{"formula": "MgGa2Te4 (magnesium gallium telluride)", "sg": "Pc, monoclinic", "xc": "r2SCAN", "bulk modulus [GPa]": 28}
{"formula": "Co4GeSi7", "sg": "P-43m, cubic", "xc": "r2SCAN", "bulk modulus [GPa]": 192}
{"formula": "MgCdZnF6 (magnesium cadmium zinc fluoride)", "sg": "P4_2nm, tetragonal", "xc": "r2SCAN", "bulk modulus [GPa]": 103}
{"formula": "Hg2BeBr2Cl2", "sg": "C2, monoclinic", "xc": "r2SCAN+rVV10", "bulk modulus [GPa]": 18}